Calculated properties

Compound; Symmetry; Functional; Remark; Result
Pb₄HgTe₅; I4/mmm, no. 139; TM; doubtful: the average over energy may be far from the value at the Fermi level itself, and can even change the other way; density of states within about 0.2 eV of the Fermi level 0.162 states/eV per atom
Hf2Co7; C2/m; rMS-RPBEl; -; "density of states within about 0.2 eV of the Fermi level 1.015 states/eV per atom; spin polarisation near the Fermi level -53.78 %; largest spin moment on one atom 1.526 μB"